Task: estimate the rSCAN result for ordered Ta$_{2.5}$Nb$_{2.5}$Mn [Pmmm, #47].
Answer: density of states within about 0.4 eV of the Fermi level 0.984 states/eV per atom

Task: estimate the BEEF-vdW result for the V-Co-Ga compound VCo$_2$Ga [P4/mmm, #123] (P4/mmm ordering, 33% unlike pairs).
Answer: density of states within about 0.4 eV of the Fermi level 0.809 states/eV per atom, spin polarisation near the Fermi level 49.31 % and largest spin moment on one atom 0.865 μB

Q: What does HSE give for the Fe-Au-In compound FeAu$_2$In [Pmmm, #47] (+1.5% uniaxial strain parallel to [100])?
A: The density of states within about 0.4 eV of the Fermi level is 0.290 states/eV per atom, the largest spin moment on one atom is 3.334 μB, the energy relative to the unstrained cell is 0.892 meV/atom and the uniaxial stress, positive in tension is 0.898 GPa.

Task: estimate the LDA result for MnCd2Bi3S6 [C2/m] (remark: not the ground state).
Answer: density of states within about 0.4 eV of the Fermi level 0.455 states/eV per atom, spin polarisation near the Fermi level 3.33 % and largest spin moment on one atom 3.063 μB

Task: estimate the LDA result for CuP$_2$VS$_6$ [P2/c, #13] (remark: not the ground state).
Answer: density of states within about 0.4 eV of the Fermi level 0.514 states/eV per atom, spin polarisation near the Fermi level 17.60 % and largest spin moment on one atom 1.256 μB

Q: What does OFR2 give for the strontium copper zinc arsenide Sr$_3$Cu$_2$Zn$_2$As$_4$ [P$\bar{3}$m1, #164]?
A: The density of states within about 0.4 eV of the Fermi level is 0.065 states/eV per atom.

Q: What does GGA-PBEsol give for the copper cadmium zinc oxide CuCdZn$_5$O$_7$ [R3m, #160]?
A: The density of states within about 0.4 eV of the Fermi level is 0.263 states/eV per atom, the spin polarisation near the Fermi level is -13.64 % and the largest spin moment on one atom is 0.183 μB.

Q: What does GGA-PBEsol give for the Fe-Pt-Ni compound Fe$_6$PtNi [I4/mmm, #139] (remark: doubtful)?
A: The density of states within about 0.4 eV of the Fermi level is 1.214 states/eV per atom and the spin polarisation near the Fermi level is -33.00 %.

Task: estimate the v2-sregTM result for the Pd-Cu compound PdCu$_4$ [P4$_2$/m, #84] (-1.2% (001) biaxial strain).
Answer: density of states within about 0.4 eV of the Fermi level 0.328 states/eV per atom

Task: estimate the HSE result for tongbaite (trichromium dicarbide) (1.5 GPa).
Answer: density of states within about 0.4 eV of the Fermi level 0.380 states/eV per atom

Q: What does r²SCAN+SOC give for the Au-Zn-Al compound Au$_8$Zn$_2$Al [C2/m, #12]?
A: The density of states within about 0.4 eV of the Fermi level is 0.264 states/eV per atom.

Q: What does r²SCAN give for V3Pt5 [P2/m] (on the lattice of Mn3Pt5)?
A: The density of states within about 0.4 eV of the Fermi level is 1.161 states/eV per atom.

Q: What does TASK give for the zirconium platinum germanide ZrPtGe [Pnma, #62] (+1% (001) biaxial strain)?
A: The density of states within about 0.4 eV of the Fermi level is 0.198 states/eV per atom.

Q: What does HSE give for ScCoSiC [Pmc2$_1$, #26]?
A: The density of states within about 0.4 eV of the Fermi level is 0.362 states/eV per atom.

Q: What does BLYP give for the Pd-Ni-Au compound Pd$_3$NiAu$_2$ [P4/mmm, #123] (magnetic moments reversed on every other (001) plane)?
A: The density of states within about 0.4 eV of the Fermi level is 0.911 states/eV per atom and the largest spin moment on one atom is 0.829 μB.

Q: What does GGA-PBEsol give for the iron thallium telluride Fe$_2$TlTe$_3$ [Cmcm, #63] (↑↓↑↓ spin order)?
A: The density of states within about 0.4 eV of the Fermi level is 0.658 states/eV per atom, the largest spin moment on one atom is 2.051 μB and the energy relative to the parallel start is -19.03 meV per Fe atom.

Task: estimate the HSE result for the Mn-Ni-Sn compound MnNiSn [Cmcm, #63].
Answer: density of states within about 0.4 eV of the Fermi level 0.296 states/eV per atom, spin polarisation near the Fermi level -7.40 % and largest spin moment on one atom 4.310 μB

Q: What does LDA give for the nickel cobalt silicide NiCo$_3$Si$_8$ [Cmmm, #65] ((001) biaxial strain, ε$_∥$ = -2.4%, ε$_⊥$ = 0)?
A: The density of states within about 0.4 eV of the Fermi level is 0.259 states/eV per atom, the energy relative to the unstrained cell is 21.38 meV/atom and the mean in-plane stress, positive in tension is -12.35 GPa.

Task: estimate the GGA-PBEsol result for ZrCoSi [Pnma] (+2.4% biaxial strain in the (010) plane).
Answer: density of states within about 0.4 eV of the Fermi level 0.741 states/eV per atom, energy relative to the unstrained cell 14.76 meV/atom and mean in-plane stress, positive in tension 6.475 GPa

Task: estimate the GGA-PBEsol result for the Mn-Co-Ni-Al compound Mn$_8$CoNi$_3$Al$_4$ [P$\bar{4}$3m, #215] (remark: doubtful).
Answer: density of states within about 0.4 eV of the Fermi level 0.850 states/eV per atom, spin polarisation near the Fermi level -0.62 % and largest spin moment on one atom 2.613 μB

Q: What does SG4 give for CdSnAs$_2$ (cadmium tin diarsenide) [Amm2, #38]?
A: The density of states within about 0.4 eV of the Fermi level is 0.208 states/eV per atom.

Q: What does LDA give for the Nb-V-Pt compound Nb$_2$V$_2$Pt [Pm, #6] (Pm ordering, 55% unlike pairs)?
A: The density of states within about 0.4 eV of the Fermi level is 1.164 states/eV per atom.

Task: estimate the GGA-PBEsol result for HfSi$_5$C$_3$Ge$_3$ [P3m1, #156] (remark: doubtful).
Answer: density of states within about 0.4 eV of the Fermi level 0.308 states/eV per atom

Task: estimate the r²SCAN+D3(BJ) result for TaTi3Se6Te2 [P-6m2] (on the lattice of TaMo3Se6Te2).
Answer: density of states within about 0.4 eV of the Fermi level 0.500 states/eV per atom

Task: estimate the rev-vdW-DF2 result for the Mn-Pt-Cu compound Mn$_3$Pt$_{12}$Cu [P4/mmm, #123].
Answer: density of states within about 0.4 eV of the Fermi level 0.899 states/eV per atom, spin polarisation near the Fermi level 18.85 % and largest spin moment on one atom 3.717 μB

Task: estimate the GGA-PBEsol result for the manganese tin tantalum oxide MnSn$_2$TaO$_8$ [Immm, #71].
Answer: density of states within about 0.4 eV of the Fermi level 0.139 states/eV per atom, spin polarisation near the Fermi level 90.29 %, shear modulus (Hill average) 64.57 GPa, Young's modulus (Hill average) 173.8 GPa, highest zone-centre vibration of the computed cell 773.6 cm⁻¹ and largest spin moment on one atom 3.343 μB

Task: estimate the rVV10 result for the titanium zirconium molybdenum sulfide Ti$_2$ZrMoS$_8$ [P2/m, #10] (-0.75% uniaxial strain parallel to [100]).
Answer: density of states within about 0.4 eV of the Fermi level 0.421 states/eV per atom, spin polarisation near the Fermi level 5.61 %, largest spin moment on one atom 0.511 μB, energy relative to the unstrained cell 0.418 meV/atom and uniaxial stress, positive in tension -0.927 GPa

Task: estimate the GGA-PBEsol result for the Ni-Cu-Al compound NiCu$_{10}$Al$_3$ [P3m1, #156] (16 GPa) (remark: doubtful).
Answer: density of states within about 0.4 eV of the Fermi level 0.379 states/eV per atom

Q: What does GGA-PBEsol give for Fe$_3$Se$_4$ (triiron tetraselenide) [Fd$\bar{3}$m, #227] (remark: not the ground state)?
A: The density of states within about 0.4 eV of the Fermi level is 1.245 states/eV per atom and the spin polarisation near the Fermi level is -58.42 %.

Task: estimate the r²SCAN+D3(BJ) result for the tin platinum telluride SnPt$_3$Te$_8$ [P$\bar{3}$m1, #164] ((0001) biaxial strain, ε$_∥$ = +2%, ε$_⊥$ = 0).
Answer: density of states within about 0.4 eV of the Fermi level 0.367 states/eV per atom, energy relative to the unstrained cell 11.39 meV/atom and mean in-plane stress, positive in tension 3.329 GPa

Task: estimate the GGA-PBEsol result for the Mn-Pb compound MnPb$_4$ [Fmmm, #69] (+2% (001) biaxial strain) (remark: not the ground state; doubtful: the average over energy may be far from the value at the Fermi level itself, and can even change the other way).
Answer: density of states within about 0.4 eV of the Fermi level 0.673 states/eV per atom

Task: estimate the LDA result for Sr3FeRuO8 [R3m].
Answer: density of states within about 0.4 eV of the Fermi level 0.554 states/eV per atom, spin polarisation near the Fermi level 31.24 % and largest spin moment on one atom 2.580 μB